Relaxed structures from a DFT study of these cases:
- a 2-atom Re cluster on bare GaAs(110)
- a single Re adatom on bare GaAs(110)
- a 3-atom Re cluster on bare GaAs(110)
- a 4-atom Re cluster on bare GaAs(110)
- a 5-atom Re cluster on bare GaAs(110)
- a 6-atom Re cluster on bare GaAs(110)

They can include metastable forms and reference structures, such as a clean host or a free molecule. Learned potentials proposed many of the starting structures, and made any amorphous part.

A slab (As30Ga30Re3, net moment 1 μB), relaxed in r2SCAN+rVV10 with the first 24 atoms held:
63
Lattice="11.9803 0 0 0 11.2952 0 0 0 27" pbc="T T F"
As 1.997 1.584 2
As 5.99 1.584 2
As 9.984 1.584 2
As 1.997 7.231 2
As 5.99 7.231 2
As 9.984 7.231 2
Ga 0 0.396 2.671
Ga 3.993 0.396 2.671
Ga 7.987 0.396 2.671
Ga 0 6.044 2.671
Ga 3.993 6.044 2.671
Ga 7.987 6.044 2.671
Ga 1.997 2.787 4.159
Ga 5.99 2.787 4.159
Ga 9.984 2.787 4.159
As 0 4.21 4.238
As 3.993 4.21 4.238
As 7.987 4.21 4.238
Ga 1.997 8.434 4.159
Ga 5.99 8.434 4.159
Ga 9.984 8.434 4.159
As 0 9.858 4.238
As 3.993 9.858 4.238
As 7.987 9.858 4.238
As 9.979 1.236 6.037
As 5.954 1.439 6.228
Ga 7.979 5.75 6.181
As 5.966 7.133 6.249
As 10.022 7.104 6.229
Ga 0.098 11.278 6.226
Ga 3.987 11.282 6.223
Ga 7.907 11.269 6.209
As 2.038 1.484 6.268
Ga 11.971 5.601 6.274
Ga 3.996 5.658 6.259
As 1.978 7.087 6.304
Ga 9.968 2.503 8.034
As 11.906 3.968 8.169
As 4.065 9.889 8.236
As 8.015 9.859 8.177
Ga 5.984 2.767 8.314
As 4.065 4.297 8.321
Ga 10.028 8.495 8.276
As 0.021 9.977 8.284
Ga 2.078 2.843 8.389
Ga 6.05 8.406 8.404
Ga 2.021 8.524 8.365
As 7.942 4.952 8.491
Re 8.155 2.816 9.633
Ga 4.096 0.552 9.669
Re 10.216 5.011 9.698
Ga 8.034 0.275 9.829
Ga 0.036 0.596 9.833
Ga 4.152 6.128 9.951
Ga 0.274 6.245 10.349
As 2.103 1.654 10.539
As 10.11 7.515 10.485
As 2.249 7.491 10.611
As 6.114 1.546 10.699
As 6.027 7.443 10.696
Ga 8.017 6.004 10.93
As 9.95 1.296 11.048
Re 9.395 3.819 11.405

A slab (As30Ga30Re3, net moment 1 μB), relaxed in r2SCAN+rVV10 with the first 24 atoms held:
63
Lattice="11.9803 0 0 0 11.2952 0 0 0 27" pbc="T T F"
As 1.997 1.584 2
As 5.99 1.584 2
As 9.984 1.584 2
As 1.997 7.231 2
As 5.99 7.231 2
As 9.984 7.231 2
Ga 0 0.396 2.671
Ga 3.993 0.396 2.671
Ga 7.987 0.396 2.671
Ga 0 6.044 2.671
Ga 3.993 6.044 2.671
Ga 7.987 6.044 2.671
Ga 1.997 2.787 4.159
Ga 5.99 2.787 4.159
Ga 9.984 2.787 4.159
As 0 4.21 4.238
As 3.993 4.21 4.238
As 7.987 4.21 4.238
Ga 1.997 8.434 4.159
Ga 5.99 8.434 4.159
Ga 9.984 8.434 4.159
As 0 9.858 4.238
As 3.993 9.858 4.238
As 7.987 9.858 4.238
Ga 7.988 5.756 6.107
Ga 7.988 0.014 6.201
As 5.987 1.42 6.229
As 9.988 1.42 6.229
Ga 4.054 5.635 6.224
Ga 11.921 5.635 6.222
As 5.984 7.138 6.232
As 9.991 7.139 6.235
Ga 0.03 11.282 6.248
Ga 3.966 11.282 6.247
As 1.997 1.519 6.312
As 1.996 7.005 6.292
As 4.206 4.16 8.186
As 11.771 4.16 8.184
As 7.986 9.927 8.239
As 7.987 4.739 8.292
Ga 5.976 8.492 8.306
Ga 9.999 8.493 8.311
As 0.07 9.847 8.291
As 3.925 9.845 8.287
Ga 1.999 3.002 8.447
Ga 1.998 8.298 8.409
Ga 5.805 2.151 8.616
Ga 10.171 2.152 8.613
Ga 0.062 0.71 9.455
Ga 3.934 0.705 9.456
Ga 7.982 0.567 9.669
Re 7.989 2.949 9.949
Re 5.924 4.725 9.88
Re 10.054 4.725 9.879
Ga 7.988 6.383 10.175
As 1.998 1.681 10.531
As 5.816 7.301 10.466
As 10.161 7.298 10.472
Ga 0.238 5.591 10.658
Ga 3.763 5.584 10.67
As 2.001 7.219 10.69
As 6.072 3.01 11.485
As 9.919 2.994 11.468

A slab (As30Ga30Re3, net moment 1 μB), relaxed in PBEsol with the first 24 atoms held:
63
Lattice="11.9803 0 0 0 11.2952 0 0 0 27" pbc="T T F"
As 1.997 1.584 2
As 5.99 1.584 2
As 9.984 1.584 2
As 1.997 7.231 2
As 5.99 7.231 2
As 9.984 7.231 2
Ga 0 0.396 2.671
Ga 3.993 0.396 2.671
Ga 7.987 0.396 2.671
Ga 0 6.044 2.671
Ga 3.993 6.044 2.671
Ga 7.987 6.044 2.671
Ga 1.997 2.787 4.159
Ga 5.99 2.787 4.159
Ga 9.984 2.787 4.159
As 0 4.21 4.238
As 3.993 4.21 4.238
As 7.987 4.21 4.238
Ga 1.997 8.434 4.159
Ga 5.99 8.434 4.159
Ga 9.984 8.434 4.159
As 0 9.858 4.238
As 3.993 9.858 4.238
As 7.987 9.858 4.238
As 1.965 1.263 6.113
As 6.023 1.262 6.112
Ga -0.001 5.73 6.196
Ga 7.988 5.731 6.196
Ga 3.993 5.786 6.168
As 9.984 1.438 6.264
As 1.963 7.179 6.257
As 6.024 7.179 6.257
As 9.984 7.157 6.317
Ga 3.994 11.192 6.28
Ga 8.069 11.183 6.315
Ga 11.899 11.183 6.315
As 3.993 4.11 8.035
Ga 1.907 2.636 8.052
Ga 6.076 2.635 8.052
As 0.086 4.282 8.145
As 7.897 4.283 8.145
Ga 9.982 2.904 8.28
As 8.004 9.875 8.448
As 11.966 9.875 8.448
As 3.995 9.985 8.407
Ga 2.038 8.424 8.47
Ga 5.953 8.425 8.47
Ga 9.985 8.269 8.602
Ga 3.996 6.629 8.843
Ga 3.994 0.822 9.609
Ga 8.033 0.67 9.77
Ga 11.936 0.67 9.769
Re 2.364 4.523 10.019
Re 5.628 4.524 10.017
As 9.984 1.884 10.537
As 1.984 1.963 10.486
As 6.003 1.964 10.485
Ga 8.038 5.274 10.499
Ga 11.932 5.272 10.498
As 1.836 7.007 10.603
As 6.155 7.01 10.604
As 9.986 6.789 10.71
Re 3.996 5.713 11.215

A slab (As30Ga30Re3, net moment 1 μB), relaxed in rev-vdW-DF2 with the first 24 atoms held:
63
Lattice="11.9803 0 0 0 11.2952 0 0 0 27" pbc="T T F"
As 1.997 1.584 2
As 5.99 1.584 2
As 9.984 1.584 2
As 1.997 7.231 2
As 5.99 7.231 2
As 9.984 7.231 2
Ga 0 0.396 2.671
Ga 3.993 0.396 2.671
Ga 7.987 0.396 2.671
Ga 0 6.044 2.671
Ga 3.993 6.044 2.671
Ga 7.987 6.044 2.671
Ga 1.997 2.787 4.159
Ga 5.99 2.787 4.159
Ga 9.984 2.787 4.159
As 0 4.21 4.238
As 3.993 4.21 4.238
As 7.987 4.21 4.238
Ga 1.997 8.434 4.159
Ga 5.99 8.434 4.159
Ga 9.984 8.434 4.159
As 0 9.858 4.238
As 3.993 9.858 4.238
As 7.987 9.858 4.238
As 1.96 1.278 6.157
As 6.027 1.278 6.156
Ga 0.005 5.711 6.245
Ga 7.981 5.711 6.245
Ga 3.993 5.752 6.223
As 9.984 1.457 6.31
As 1.969 7.183 6.296
As 6.017 7.183 6.296
Ga 3.994 11.194 6.308
Ga 8.075 11.178 6.348
Ga 11.894 11.178 6.349
As 9.984 7.152 6.354
Ga 1.882 2.629 8.144
Ga 6.103 2.628 8.143
As 3.993 4.079 8.135
As 0.084 4.316 8.263
As 7.9 4.316 8.263
Ga 9.982 2.906 8.376
Ga 2.037 8.423 8.549
Ga 5.954 8.424 8.55
As 8.014 9.871 8.505
As 11.956 9.87 8.506
As 3.995 9.996 8.457
Ga 9.985 8.24 8.683
Ga 3.997 6.605 8.937
Ga 3.994 0.787 9.752
Ga 8.044 0.63 9.911
Ga 11.925 0.629 9.911
Re 2.357 4.547 10.166
Re 5.634 4.548 10.164
As 1.982 1.946 10.609
As 6.006 1.946 10.608
As 9.985 1.887 10.678
Ga 8.046 5.258 10.712
Ga 11.923 5.255 10.712
As 1.839 7.056 10.734
As 6.152 7.059 10.735
As 9.986 6.832 10.864
Re 3.996 5.717 11.377

A slab (As30Ga30Re3, net moment 1 μB), relaxed in PBEsol with the first 24 atoms held:
63
Lattice="11.9803 0 0 0 11.2952 0 0 0 27" pbc="T T F"
As 1.997 1.584 2
As 5.99 1.584 2
As 9.984 1.584 2
As 1.997 7.231 2
As 5.99 7.231 2
As 9.984 7.231 2
Ga 0 0.396 2.671
Ga 3.993 0.396 2.671
Ga 7.987 0.396 2.671
Ga 0 6.044 2.671
Ga 3.993 6.044 2.671
Ga 7.987 6.044 2.671
Ga 1.997 2.787 4.159
Ga 5.99 2.787 4.159
Ga 9.984 2.787 4.159
As 0 4.21 4.238
As 3.993 4.21 4.238
As 7.987 4.21 4.238
Ga 1.997 8.434 4.159
Ga 5.99 8.434 4.159
Ga 9.984 8.434 4.159
As 0 9.858 4.238
As 3.993 9.858 4.238
As 7.987 9.858 4.238
As 9.984 1.255 6.059
As 5.95 1.431 6.22
Ga 4.002 5.673 6.247
Ga 7.976 5.734 6.197
As 5.974 7.141 6.249
As 10.02 7.098 6.234
Ga 0.1 11.281 6.227
Ga 3.979 11.279 6.228
Ga 7.912 11.28 6.21
As 2.037 1.499 6.279
Ga 11.975 5.597 6.281
As 1.978 7.094 6.305
Ga 10.018 2.421 8.138
As 11.948 3.958 8.207
As 4.071 9.886 8.244
As 8.017 9.861 8.179
Ga 5.994 2.751 8.303
As 4.106 4.319 8.306
Ga 10.041 8.504 8.269
As 0.029 9.989 8.287
Ga 2.142 2.854 8.406
Ga 6.053 8.397 8.413
Ga 2.022 8.523 8.372
As 7.834 4.972 8.54
Ga 4.081 0.589 9.632
Re 10.176 5.008 9.583
Ga 0.02 0.715 9.707
Re 8.14 2.822 9.676
Ga 7.997 0.275 9.838
Ga 4.163 6.149 9.932
Ga 0.254 6.247 10.228
As 10.105 7.493 10.465
As 2.095 1.677 10.551
As 2.232 7.467 10.613
As 6.104 1.577 10.702
As 6.024 7.469 10.716
As 9.948 1.358 11.02
Ga 8.034 6.031 10.99
Re 9.436 3.861 11.365

A slab (As30Ga30Re3, net moment 1 μB), relaxed in rev-vdW-DF2 with the first 24 atoms held:
63
Lattice="11.9803 0 0 0 11.2952 0 0 0 27" pbc="T T F"
As 1.997 1.584 2
As 5.99 1.584 2
As 9.984 1.584 2
As 1.997 7.231 2
As 5.99 7.231 2
As 9.984 7.231 2
Ga 0 0.396 2.671
Ga 3.993 0.396 2.671
Ga 7.987 0.396 2.671
Ga 0 6.044 2.671
Ga 3.993 6.044 2.671
Ga 7.987 6.044 2.671
Ga 1.997 2.787 4.159
Ga 5.99 2.787 4.159
Ga 9.984 2.787 4.159
As 0 4.21 4.238
As 3.993 4.21 4.238
As 7.987 4.21 4.238
Ga 1.997 8.434 4.159
Ga 5.99 8.434 4.159
Ga 9.984 8.434 4.159
As 0 9.858 4.238
As 3.993 9.858 4.238
As 7.987 9.858 4.238
As 9.993 1.235 6.078
Ga 7.99 5.732 6.22
As 10.022 7.123 6.249
As 2.03 1.516 6.331
As 5.953 1.455 6.284
Ga 3.991 5.641 6.308
Ga 11.967 5.615 6.282
As 1.979 7.096 6.338
As 5.968 7.13 6.301
Ga 0.118 11.257 6.283
Ga 3.981 11.265 6.291
Ga 7.904 11.253 6.266
Ga 9.902 2.534 8.086
As 11.797 4.125 8.255
As 8.028 9.835 8.271
As 4.031 9.861 8.34
Ga 6.009 2.787 8.415
As 4.042 4.302 8.417
Ga 10.046 8.425 8.37
As 0.02 9.965 8.383
Ga 1.971 2.885 8.49
Ga 1.986 8.43 8.498
Ga 6.046 8.381 8.501
As 8.031 4.964 8.583
Ga 4.075 0.569 9.78
Re 8.158 2.795 9.792
Ga 7.995 0.201 10.015
Ga 0.026 0.566 10.008
Re 10.182 5.127 9.983
Ga 4.143 6.121 10.111
As 10.227 7.47 10.616
As 2.076 1.71 10.688
As 2.202 7.434 10.786
As 6.117 1.536 10.883
Ga 0.47 5.695 10.878
As 6.024 7.475 10.865
Ga 7.845 5.82 11.146
As 9.921 1.244 11.254
Re 9.344 3.752 11.604

A slab (As30Ga30Re4), relaxed in r2SCAN+rVV10 with the first 24 atoms held:
64
Lattice="11.9803 0 0 0 11.2952 0 0 0 27" pbc="T T F"
As 1.997 1.584 2
As 5.99 1.584 2
As 9.984 1.584 2
As 1.997 7.231 2
As 5.99 7.231 2
As 9.984 7.231 2
Ga 0 0.396 2.671
Ga 3.993 0.396 2.671
Ga 7.987 0.396 2.671
Ga 0 6.044 2.671
Ga 3.993 6.044 2.671
Ga 7.987 6.044 2.671
Ga 1.997 2.787 4.159
Ga 5.99 2.787 4.159
Ga 9.984 2.787 4.159
As 0 4.21 4.238
As 3.993 4.21 4.238
As 7.987 4.21 4.238
Ga 1.997 8.434 4.159
Ga 5.99 8.434 4.159
Ga 9.984 8.434 4.159
As 0 9.858 4.238
As 3.993 9.858 4.238
As 7.987 9.858 4.238
As 10.013 1.283 6.135
As 5.978 1.35 6.188
Ga 3.992 5.683 6.209
Ga 11.97 5.709 6.186
Ga 7.969 5.759 6.179
As 5.952 7.14 6.224
As 10.005 7.154 6.232
As 2.038 1.441 6.281
As 1.987 7.106 6.29
Ga 0.106 11.22 6.299
Ga 3.977 11.172 6.303
Ga 7.962 11.233 6.257
Ga 10.005 2.714 8.028
As 7.852 4.091 8.086
As 11.89 4.297 8.142
As 3.998 4.309 8.204
Ga 1.938 2.896 8.33
As 7.963 9.948 8.337
Ga 5.373 2.287 8.351
Ga 6.014 8.392 8.394
Ga 9.974 8.48 8.392
As 3.95 9.773 8.388
As 0.055 9.858 8.397
Ga 2.014 8.212 8.553
Ga 8.091 6.541 8.81
Ga 3.87 0.689 9.437
Ga 7.882 0.674 9.705
Ga 0.13 0.523 9.877
Re 9.796 4.472 10.016
Re 6.317 4.362 10.093
As 9.974 1.769 10.389
Ga 0.113 5.411 10.472
Ga 3.968 5.391 10.458
As 5.929 6.994 10.495
As 10.155 7.095 10.492
As 2.013 1.791 10.56
As 2.034 6.876 10.726
As 6.157 1.893 10.924
Re 8.067 5.763 11.226
Re 8.117 3.463 11.511

A slab (As30Ga30Re4, net moment 2 μB), relaxed in r2SCAN+rVV10 with the first 24 atoms held:
64
Lattice="11.9803 0 0 0 11.2952 0 0 0 27" pbc="T T F"
As 1.997 1.584 2
As 5.99 1.584 2
As 9.984 1.584 2
As 1.997 7.231 2
As 5.99 7.231 2
As 9.984 7.231 2
Ga 0 0.396 2.671
Ga 3.993 0.396 2.671
Ga 7.987 0.396 2.671
Ga 0 6.044 2.671
Ga 3.993 6.044 2.671
Ga 7.987 6.044 2.671
Ga 1.997 2.787 4.159
Ga 5.99 2.787 4.159
Ga 9.984 2.787 4.159
As 0 4.21 4.238
As 3.993 4.21 4.238
As 7.987 4.21 4.238
Ga 1.997 8.434 4.159
Ga 5.99 8.434 4.159
Ga 9.984 8.434 4.159
As 0 9.858 4.238
As 3.993 9.858 4.238
As 7.987 9.858 4.238
As 5.99 6.814 6.009
Ga 4 0.117 6.145
Ga 7.981 0.117 6.145
As 1.965 1.467 6.256
As 5.99 1.529 6.26
As 10.015 1.468 6.257
Ga 3.897 5.564 6.264
Ga 8.083 5.565 6.264
As 1.97 7.076 6.302
As 10.01 7.076 6.302
Ga 0 11.274 6.262
Ga 0 5.552 6.361
Ga 5.989 8.386 7.713
As 4.089 9.931 8.003
As 7.89 9.93 8.002
As 3.931 4.183 8.327
As 8.051 4.184 8.328
Ga 2.109 8.52 8.347
Ga 9.87 8.52 8.347
As -0.001 9.837 8.285
Ga 1.885 2.769 8.385
Ga 5.991 2.805 8.412
Ga 10.096 2.769 8.387
As 0.001 4.356 8.506
Re 5.991 10.149 9.745
Ga 3.821 6.136 9.76
Ga 8.16 6.137 9.762
Ga 0 0.346 9.899
As 5.99 7.247 10.001
As 5.99 1.279 10.502
As 1.964 1.545 10.558
As 10.017 1.546 10.56
Ga 3.742 11.216 10.625
Ga 8.236 11.22 10.628
As 2.341 7.709 10.721
As 9.641 7.71 10.723
Ga 0.001 5.864 11.005
Re 4.659 9.011 11.514
Re 7.323 9.012 11.513
Re 5.99 10.722 12.358

A slab (As30Ga30Re4), relaxed in r2SCAN+rVV10 with the first 24 atoms held:
64
Lattice="11.9803 0 0 0 11.2952 0 0 0 27" pbc="T T F"
As 1.997 1.584 2
As 5.99 1.584 2
As 9.984 1.584 2
As 1.997 7.231 2
As 5.99 7.231 2
As 9.984 7.231 2
Ga 0 0.396 2.671
Ga 3.993 0.396 2.671
Ga 7.987 0.396 2.671
Ga 0 6.044 2.671
Ga 3.993 6.044 2.671
Ga 7.987 6.044 2.671
Ga 1.997 2.787 4.159
Ga 5.99 2.787 4.159
Ga 9.984 2.787 4.159
As 0 4.21 4.238
As 3.993 4.21 4.238
As 7.987 4.21 4.238
Ga 1.997 8.434 4.159
Ga 5.99 8.434 4.159
Ga 9.984 8.434 4.159
As 0 9.858 4.238
As 3.993 9.858 4.238
As 7.987 9.858 4.238
As 1.967 1.325 6.122
As 6.021 1.322 6.122
Ga 0.016 5.678 6.247
Ga 7.969 5.676 6.247
As 2.018 7.097 6.217
As 5.967 7.096 6.216
Ga 3.993 11.277 6.204
As 9.983 1.452 6.273
Ga 3.992 5.561 6.323
As 9.982 7.085 6.26
Ga 8.055 11.225 6.28
Ga 11.912 11.226 6.281
Ga 2.181 2.725 8.032
Ga 5.83 2.692 8.055
As 0.099 4.165 8.161
As 7.893 4.164 8.163
Ga 2.044 8.447 8.293
Ga 5.942 8.449 8.291
As 8.001 9.834 8.328
As 11.963 9.831 8.327
As 3.992 10 8.258
Ga 9.987 2.836 8.357
Ga 9.981 8.33 8.403
Re 3.987 5.459 8.893
Ga 8.072 0.44 9.834
Ga 11.882 0.433 9.835
Re 3.996 3.029 9.754
Re 6.089 4.487 9.949
Re 1.893 4.485 9.957
As 3.986 0.263 10.193
As 2.387 6.91 10.206
As 5.591 6.909 10.198
As 9.98 1.678 10.536
Ga 1.905 1.488 10.615
Ga 6.07 1.472 10.645
Ga 8.17 5.648 10.592
Ga 11.793 5.649 10.596
As 9.981 7.256 10.636
As 2.624 3.28 12.064
As 5.354 3.289 12.063

A slab (As30Ga30Re4), relaxed in PBEsol with the first 24 atoms held:
64
Lattice="11.9803 0 0 0 11.2952 0 0 0 27" pbc="T T F"
As 1.997 1.584 2
As 5.99 1.584 2
As 9.984 1.584 2
As 1.997 7.231 2
As 5.99 7.231 2
As 9.984 7.231 2
Ga 0 0.396 2.671
Ga 3.993 0.396 2.671
Ga 7.987 0.396 2.671
Ga 0 6.044 2.671
Ga 3.993 6.044 2.671
Ga 7.987 6.044 2.671
Ga 1.997 2.787 4.159
Ga 5.99 2.787 4.159
Ga 9.984 2.787 4.159
As 0 4.21 4.238
As 3.993 4.21 4.238
As 7.987 4.21 4.238
Ga 1.997 8.434 4.159
Ga 5.99 8.434 4.159
Ga 9.984 8.434 4.159
As 0 9.858 4.238
As 3.993 9.858 4.238
As 7.987 9.858 4.238
As 10.016 1.266 6.124
As 5.982 1.343 6.183
Ga 3.99 5.701 6.199
Ga 11.964 5.719 6.181
Ga 7.965 5.763 6.174
As 5.952 7.155 6.235
As 10 7.167 6.247
As 2.047 1.454 6.29
As 1.981 7.118 6.296
Ga 0.121 11.222 6.304
Ga 3.974 11.174 6.312
Ga 7.965 11.217 6.269
Ga 9.989 2.687 8.026
As 7.83 4.067 8.078
As 11.867 4.295 8.134
As 4.012 4.329 8.199
Ga 5.413 2.315 8.339
Ga 1.943 2.916 8.337
Ga 5.995 8.402 8.416
Ga 9.988 8.492 8.422
As 3.937 9.786 8.405
As 0.067 9.874 8.411
As 7.959 9.943 8.36
Ga 2.011 8.206 8.572
Ga 8.096 6.558 8.772
Ga 3.874 0.729 9.43
Ga 7.871 0.721 9.674
Ga 0.142 0.572 9.872
Re 9.786 4.469 9.984
Re 6.305 4.37 10.078
As 9.963 1.807 10.415
Ga 0.113 5.376 10.468
Ga 3.954 5.378 10.466
As 5.922 6.982 10.505
As 10.162 7.071 10.506
As 2.025 1.844 10.584
As 2.022 6.863 10.746
As 6.136 1.928 10.922
Re 8.064 5.771 11.198
Re 8.111 3.47 11.498

A slab (As30Ga30Re4), relaxed in rev-vdW-DF2 with the first 24 atoms held:
64
Lattice="11.9803 0 0 0 11.2952 0 0 0 27" pbc="T T F"
As 1.997 1.584 2
As 5.99 1.584 2
As 9.984 1.584 2
As 1.997 7.231 2
As 5.99 7.231 2
As 9.984 7.231 2
Ga 0 0.396 2.671
Ga 3.993 0.396 2.671
Ga 7.987 0.396 2.671
Ga 0 6.044 2.671
Ga 3.993 6.044 2.671
Ga 7.987 6.044 2.671
Ga 1.997 2.787 4.159
Ga 5.99 2.787 4.159
Ga 9.984 2.787 4.159
As 0 4.21 4.238
As 3.993 4.21 4.238
As 7.987 4.21 4.238
Ga 1.997 8.434 4.159
Ga 5.99 8.434 4.159
Ga 9.984 8.434 4.159
As 0 9.858 4.238
As 3.993 9.858 4.238
As 7.987 9.858 4.238
As 10.015 1.282 6.174
As 5.976 1.357 6.214
Ga 3.995 5.684 6.245
Ga 7.966 5.741 6.224
Ga 11.962 5.7 6.229
As 2.046 1.467 6.329
As 1.984 7.119 6.337
As 5.957 7.159 6.27
As 10.001 7.176 6.287
Ga 0.122 11.218 6.34
Ga 3.97 11.163 6.349
Ga 7.961 11.216 6.303
Ga 10.007 2.665 8.137
As 7.813 4.025 8.177
As 11.868 4.314 8.239
As 4.01 4.355 8.303
Ga 5.419 2.322 8.408
Ga 1.944 2.91 8.424
As 7.955 9.953 8.42
Ga 5.997 8.387 8.49
Ga 9.997 8.5 8.509
As 3.942 9.788 8.476
As 0.085 9.878 8.478
Ga 2.016 8.184 8.658
Ga 8.127 6.528 8.862
Ga 3.941 0.718 9.581
Ga 7.846 0.666 9.867
Ga 0.176 0.539 10.024
Re 9.797 4.476 10.123
Re 6.319 4.349 10.23
As 9.972 1.771 10.549
Ga 3.958 5.344 10.648
As 5.923 7.003 10.626
As 10.179 7.113 10.644
As 2.064 1.854 10.716
Ga 0.128 5.355 10.665
As 2.037 6.889 10.893
As 6.148 1.913 11.159
Re 8.074 5.794 11.332
Re 8.132 3.483 11.673

A slab (As30Ga30Re4), relaxed in PBEsol with the first 24 atoms held:
64
Lattice="11.9803 0 0 0 11.2952 0 0 0 27" pbc="T T F"
As 1.997 1.584 2
As 5.99 1.584 2
As 9.984 1.584 2
As 1.997 7.231 2
As 5.99 7.231 2
As 9.984 7.231 2
Ga 0 0.396 2.671
Ga 3.993 0.396 2.671
Ga 7.987 0.396 2.671
Ga 0 6.044 2.671
Ga 3.993 6.044 2.671
Ga 7.987 6.044 2.671
Ga 1.997 2.787 4.159
Ga 5.99 2.787 4.159
Ga 9.984 2.787 4.159
As 0 4.21 4.238
As 3.993 4.21 4.238
As 7.987 4.21 4.238
Ga 1.997 8.434 4.159
Ga 5.99 8.434 4.159
Ga 9.984 8.434 4.159
As 0 9.858 4.238
As 3.993 9.858 4.238
As 7.987 9.858 4.238
As 5.99 6.795 5.983
Ga 4.001 0.12 6.125
Ga 7.979 0.121 6.124
As 5.99 1.512 6.158
Ga 0 0 6.271
As 1.969 1.477 6.282
As 10.012 1.477 6.282
Ga 3.926 5.524 6.306
Ga 8.054 5.524 6.306
As 2.017 7.115 6.33
As 9.963 7.115 6.33
Ga 0 5.615 6.366
Ga 5.991 8.338 7.759
As 4.237 9.994 8.102
As 7.744 9.994 8.101
As 4.087 4.016 8.309
As 7.895 4.016 8.309
Ga 1.924 2.825 8.401
Ga 10.057 2.825 8.401
Ga 2.113 8.606 8.379
Ga 9.868 8.607 8.379
As 0 9.958 8.365
As 0 4.379 8.493
Ga 5.991 2.175 8.553
Ga 3.751 5.947 9.722
Ga 8.232 5.947 9.721
Re 5.991 11.046 9.756
Ga 0 0.495 9.985
As 5.992 7.06 10.012
As 1.889 1.8 10.711
As 10.092 1.8 10.712
As 2.395 7.659 10.653
As 9.587 7.659 10.652
Re 4.673 9.15 10.76
Re 7.308 9.15 10.761
Ga 0.001 5.91 10.873
Ga 3.61 0.149 10.955
Ga 8.37 0.15 10.956
As 5.991 1.427 11.645
Re 5.991 10.311 12.271

A slab (As30Ga30Re4), relaxed in rev-vdW-DF2 with the first 24 atoms held:
64
Lattice="11.9803 0 0 0 11.2952 0 0 0 27" pbc="T T F"
As 1.997 1.584 2
As 5.99 1.584 2
As 9.984 1.584 2
As 1.997 7.231 2
As 5.99 7.231 2
As 9.984 7.231 2
Ga 0 0.396 2.671
Ga 3.993 0.396 2.671
Ga 7.987 0.396 2.671
Ga 0 6.044 2.671
Ga 3.993 6.044 2.671
Ga 7.987 6.044 2.671
Ga 1.997 2.787 4.159
Ga 5.99 2.787 4.159
Ga 9.984 2.787 4.159
As 0 4.21 4.238
As 3.993 4.21 4.238
As 7.987 4.21 4.238
Ga 1.997 8.434 4.159
Ga 5.99 8.434 4.159
Ga 9.984 8.434 4.159
As 0 9.858 4.238
As 3.993 9.858 4.238
As 7.987 9.858 4.238
As 5.99 6.821 6.031
Ga 4.014 0.096 6.177
Ga 7.966 0.096 6.177
As 5.99 1.529 6.203
As 1.975 1.473 6.314
As 10.005 1.473 6.314
Ga 3.929 5.517 6.345
Ga 8.051 5.518 6.345
Ga 0 11.283 6.312
Ga 0 5.609 6.408
As 2.017 7.125 6.373
As 9.963 7.125 6.372
Ga 5.99 8.328 7.862
As 4.227 10.001 8.205
As 7.752 10.001 8.205
As 4.098 4.013 8.375
As 7.882 4.013 8.375
Ga 1.927 2.817 8.461
Ga 10.053 2.817 8.461
Ga 2.104 8.589 8.476
Ga 9.875 8.589 8.476
As 0 9.973 8.453
Ga 5.99 2.135 8.645
As 0 4.388 8.564
Ga 3.727 5.907 9.871
Ga 8.252 5.907 9.871
Re 5.99 11.016 9.909
Ga 0 0.505 10.129
As 5.99 7.044 10.132
As 1.9 1.841 10.829
As 10.08 1.841 10.829
As 2.353 7.646 10.787
As 9.627 7.646 10.786
Re 4.659 9.129 10.944
Re 7.321 9.128 10.944
Ga 3.559 0.113 11.117
Ga 8.422 0.112 11.116
Ga 0 5.748 11.097
As 5.99 1.43 11.785
Re 5.99 10.297 12.448

A slab (As30Ga30Re5, net moment 1 μB), relaxed in r2SCAN+rVV10 with the first 24 atoms held:
65
Lattice="11.9803 0 0 0 11.2952 0 0 0 27" pbc="T T F"
As 1.997 1.584 2
As 5.99 1.584 2
As 9.984 1.584 2
As 1.997 7.231 2
As 5.99 7.231 2
As 9.984 7.231 2
Ga 0 0.396 2.671
Ga 3.993 0.396 2.671
Ga 7.987 0.396 2.671
Ga 0 6.044 2.671
Ga 3.993 6.044 2.671
Ga 7.987 6.044 2.671
Ga 1.997 2.787 4.159
Ga 5.99 2.787 4.159
Ga 9.984 2.787 4.159
As 0 4.21 4.238
As 3.993 4.21 4.238
As 7.987 4.21 4.238
Ga 1.997 8.434 4.159
Ga 5.99 8.434 4.159
Ga 9.984 8.434 4.159
As 0 9.858 4.238
As 3.993 9.858 4.238
As 7.987 9.858 4.238
Ga 0.019 5.749 6.109
Ga 7.919 0.001 6.229
As 9.958 1.384 6.199
Ga 4.023 5.711 6.162
As 9.954 7.072 6.221
Ga 0.011 0.002 6.251
As 5.949 1.441 6.268
As 1.979 1.455 6.278
Ga 7.995 5.598 6.259
As 2.025 7.122 6.254
As 6.035 7.103 6.252
Ga 3.946 11.249 6.269
As 4.151 4.329 8.114
As 0.296 4.502 8.178
As 11.954 9.778 8.198
As 7.959 9.893 8.245
Ga 10.1 2.716 8.251
As 8.119 4.188 8.298
Ga 9.941 8.418 8.275
As 3.954 9.841 8.296
Ga 6.064 2.781 8.38
Ga 1.977 8.37 8.415
Ga 5.952 8.43 8.359
Ga 2.715 2.347 8.541
Ga 3.891 0.561 9.681
Re 0.205 2.471 9.699
Ga 8.007 6.084 9.825
Ga 7.817 0.406 9.854
Re 2.073 4.6 9.947
Ga 4.246 5.817 10.09
Ga 11.301 5.514 10.171
Ga 11.8 11.111 10.171
As 9.9 7.398 10.498
As 5.919 1.636 10.586
As 2.099 7.144 10.582
As 6.064 7.258 10.556
As 9.974 1.256 10.779
As 1.773 0.688 11.191
Re 11.386 3.312 11.622
Re 1.912 3.105 11.868
Re 1.038 5.245 12.042
